Calculated properties

amorphous Ga-Zn mixed oxide with a molar Ga-to-Zn ratio of 1:1, O atom (bonded to 2 Ga and 2 Zn; 2.98 Å from the defect) at interstitial H (charge -1; as H on metal; nearest metals Zn at 1.6 Å, Zn at 1.7 Å, Ga at 3.2 Å, Ga at 3.2 Å and Ga at 3.5 Å)
functional: LAK on r2SCAN geometries
remark: such values missed their lab check; a learned potential made the glass; usually not the lowest form at this charge; includes a lasting rearrangement of the glass
quadrupole coupling C_Q of ¹⁷O: -2.40 MHz

β-Si$_{3}$N$_{4}$ (0001) with surface densities of 6.0 nm⁻² for NH$_{2}$ and 6.0 nm⁻² for NH, N atom (in Cl5H5HfN3Si2; bonded to 2 H, Si and Hf; donating an H bond to Cl) of the adsorbed product of the step Hf-N-H* + Si2Cl6 → Hf-N-Si(SiCl3)Cl2* + HCl (earlier: HfCl4 binds at N-H and loses Cl as HCl, then NH3 replaces the grafted group's Cl with NH2, releasing HCl (three times); SiCl3 = trichlorosilyl), adsorbed at an areal density of 0.67/nm²
functional: r2SCAN ΔSCF on r2SCAN+rVV10 geometries
remark: not checked against measurements; the product may have lower forms
core-level N 1s binding-energy shift (relative to N bonded to 3 H in gaseous NH3): -3.48 eV
initial-state part of the N 1s shift (relative to N bonded to 3 H in gaseous NH3): -0.82 eV
final-state (screening) part of the N 1s shift (relative to N bonded to 3 H in gaseous NH3): -2.66 eV

(NH$_{2}$ + H)/Si(100)-(2×1) (one pair per dimer, all NH$_{2}$ on one side of the row), O atom (in CO2; bonded to C, and to Si of the surface) of reacted CO2 (inserted into a surface Si-Si bond), adsorbed at an areal density of 0.85/nm²
functional: HSE06 ΔSCF on r2SCAN+rVV10 geometries
remark: other products may be lower
core-level O 1s binding energy (from the vacuum level of the adsorbate-free surface, calibrated to one measured line): 536.22 eV

gaseous CuCl(thf), name: chloro(tetrahydrofuran)copper
functional: G0W0@ωB97X-D3(BJ)//ωB97X-D3(BJ)
remark: not checked against measurements
binding energy of occupied level 13 (counted from the highest, with levels of like energy grouped): 17.0 eV
binding energy of occupied level 14 (counted from the highest, with levels of like energy grouped): 18.2 eV
binding energy of occupied level 15 (counted from the highest, with levels of like energy grouped): 18.5 eV
binding energy of occupied level 16 (counted from the highest, with levels of like energy grouped): 20.9 eV
binding energy of occupied level 17 (counted from the highest, with levels of like energy grouped): 21.4 eV
binding energy of occupied level 18 (counted from the highest, with levels of like energy grouped): 22.3 eV

bulk ScF3 (Pm-3m), etch reaction ScF3(s) + iPrOH(g) → ScF2(OiPr)(g) + HF(g)
functional: HSE06-D3(BJ)//r2SCAN+rVV10
remark: only r2SCAN+rVV10 has a lab check's verdict
overall reaction energy per atom removed: 4.14 eV

a single Ga adatom on monolayer WSe2
functional: PBEsol
remark: the same calculation in r2SCAN+rVV10 missed its lab check on metal adatoms
adsorption energy from the free atom (negative if bound): -1.103 eV

AlH(CH$_{3}$)$_{2}$* ⟶ Al(CH$_{3}$)$_{2}$* + H* on a 3.1 nm⁻² Cp-precovered, Al-terminated RuAl(100) surface, surface cell area 1.61 nm²
functional: rev-vdW-DF2
remark: this method missed its lab check on clean surfaces' barriers; an adsorbed state may be short-lived
activation barrier from the adsorbed reactant: 0.92 eV
reverse activation barrier from the separately adsorbed products: 0.98 eV

amorphous In-Zn mixed oxide with a molar In-to-Zn ratio of 1:2, O atom (of a hydroxyl; neighbours Zn at 1.92 Å (which has 4 O), Zn at 2.04 Å (4 O), In at 2.35 Å (6 O); H at 1.000 Å; 1.0 Å from the defect) at interstitial H (charge -1; as a hydroxyl; nearest metals Zn at 2.3 Å, Zn at 2.4 Å, In at 2.8 Å, Zn at 3.0 Å and In at 3.0 Å)
functional: r²SCAN
remark: not checked against measurements; a learned potential made the glass; it may ionize in a larger cell; metals trap two of the electrons, and in HSE06 such forms are almost never as stable as charge +1; without the cell's charged background, about 0.2 eV higher per unit of positive charge; with the core hole its sign may differ
initial-state O 1s binding-energy shift (relative to its element's mean in the defect-free film): 0.66 eV
initial-state O 1s binding-energy shift (relative to the same atom without the defect): 0.80 eV

amorphous In-Ga oxide (In:Ga = 1:1), In atom (bonded to 6 O at 2.11 to 2.28 Å), defect-free, quenched sample 7
functional: r2SCAN with semicore states
remark: such values missed their lab check, which had only other elements; a learned potential made the glass
quadrupole coupling C_Q of ¹¹⁵In: 132 MHz

SiO$_{2}$(101) (α-cristobalite, 4.9 single silanols/nm²), band of the twist of SiH2 bonded to Cl and O (one mode per cell) at the reacting site after the step O-SiMe3* + SiH2Cl2 → O-SiH2Cl* + SiMe3Cl (earlier: SiMe3(NMe2) binds at O-H and loses NMe2 as HNMe2), cell area 1.6 nm²
functional: rev-vdW-DF2
remark: such values missed their lab check in r2SCAN+rVV10; the product may have lower forms
harmonic wavenumber: 713 cm-1

selenium-doped 2H-MoS$_{2}$ (P63/mmc) at a doping concentration of 2.3×10²¹ cm⁻³ (6.25% of S sites), layered crystal in bulk form, neutral dopant superlattice, r2SCAN+rVV10 cell parameters of the undoped host, SOC excluded
functional: LAK on r2SCAN+rVV10 geometries
remark: not checked against measurements
number of free carriers per dopant in the host's bands: 0.00

amorphous multicomponent oxide with In, Ga and Zn cations in a mole ratio of 5:1:3, In atom (with a share of the trapped electrons; neighbours O at 2.08, 2.10, 2.14 and 2.25 Å; nearest metal In at 2.84 Å; 4.87 Å from the defect) at interstitial H (charge -1; as a hydroxyl; nearest metals In at 2.5 Å, In at 2.5 Å, Zn at 2.5 Å, In at 2.6 Å and In at 2.7 Å)
functional: r²SCAN
remark: a learned potential made the glass; it may ionize in a larger cell; metals trap two of the electrons, and in HSE06 such forms are almost never as stable as charge +1; includes a lasting rearrangement of the glass
gain of s electrons in the atom's sphere (relative to the same atom without the defect): 0.10

amorphous multicomponent oxide with In, Ga and Zn cations in a mole ratio of 1:3:2, O atom (of a hydroxyl; neighbours Zn at 2.04 Å (which has 4 O), Ga at 2.13 Å (6 O), In at 2.47 Å (5 O); H at 0.971 Å; 0.97 Å from the defect) at interstitial H (charge -1; as a hydroxyl; nearest metals Zn at 2.4 Å, Ga at 2.4 Å, In at 2.7 Å, Zn at 2.8 Å and Zn at 2.8 Å)
functional: r²SCAN
remark: not checked against measurements; a learned potential made the glass; metals trap two of the electrons, and in HSE06 such forms are almost never as stable as charge +1; without the cell's charged background, about 0.2 eV higher per unit of positive charge; with the core hole its sign may differ
initial-state O 1s binding-energy shift (relative to its element's mean in the defect-free film): 0.68 eV
initial-state O 1s binding-energy shift (relative to the same atom without the defect): 0.76 eV

c-indium oxide, As-for-O substitution, total magnetic moment 0 μB for q = +5 and 1 μB for q = +4, metastable configuration at q = +5
functional: HISS
remark: it has rearranged away from the named sites; one charge is never the lowest (negative U); an unsure charge correction
mass-weighted displacement ΔQ between the charge states (+5/+4): 9.27 amu^½ Å
largest displacement of an atom between the charge states (+5/+4): 1.24 Å

nickel germanide (Pnma), structure type MnP, lattice parameters b < a < c, [010] tensile test under uniaxial stress conditions
functional: r²SCAN
transverse strain (along [100], at 11.2% tensile strain): -4.5 %
transverse strain (along [100], at 11.9% tensile strain): -4.7 %
transverse strain (along [100], at 12.2% tensile strain): -5.4 %
transverse strain (along [100], at 12.5% tensile strain): -9.2 %

tantalum disilicide (P6$_{2}$22), H interstitial, energetically preferred site, H with 2 Si and 2 Ta neighbors, referenced to H$_{2}$ gas
functional: RPBE on rescaled r2SCAN geometries
remark: not checked against measurements
solution energy (without zero-point energy): 1.09 eV
solution energy (with zero-point energy from r2SCAN): 1.16 eV